First-principles data

Within HSE06, La2AuAg3 [Pmm2] is found to have a calculated E_gap of 0.0 eV.

stannite CdCu2S4Sn was studied in r2SCAN, where its E_form equals -0.5 eV/atom.

Within HISS, NbW2B6 [R-3m] is found to have a bulk modulus B of 341 GPa.

Within PBEsol, Mg2NOSc6 [Fm-3m] is found to have a lowest ω_opt(Γ) (< 0 if imaginary) of 79.16 cm-1.

Within PET-OMAD-S+D3(BJ) (machine-learned potential), BiCaClMg [R-3m] (remark: without LO-TO splitting) is found to have a highest Γ-point phonon frequency of 258 cm-1.

Within HSE06, CaSn2Te3 [P-3m1] is found to have an E_form of -0.8 eV/atom.

Within SCAN+rVV10, Cu2I4Zn [I-42m] is found to have an E_form of -0.6 eV/atom.

Within HSE06, LiGaSn [Fmmm] is found to have an E_form of -0.1 eV/atom.

GeIn2N4Zn [I-42m] was studied in r2SCAN (remark: without LO-TO splitting), where its highest Γ-point phonon frequency equals 698 cm-1.

Ge5N8Zr [R-3m] was studied in MS1, where its calculated E_gap equals 1.0 eV.

Within MS0, SrCu2Al [R-3m] is found to have a volume per atom of 21 Å^3/atom.

CdCu2PbS2Se2 [C2] was studied in SG4, where its density of states within about 0.2 eV of the Fermi energy equals 0.239 states/eV per atom.

fluorite-type PtSn2 ((110) biaxial strain, ε = -2.4%) was studied in HSE06 (remark: without LO-TO splitting), where its highest Γ-point phonon frequency equals 161 cm-1.

Within r2SCAN+D3(BJ), BiFTe [P3m1] is found to have a volume per atom of 25 Å^3/atom.

AlMnTe [F-43m] was studied in LDA+SOC (remark: not the ground state), where its calculated E_gap equals 0.0 eV.

Within DD-r2SCANH, SeTe7Zn8 [P3m1] is found to have a calculated min. direct gap of 1.908 eV.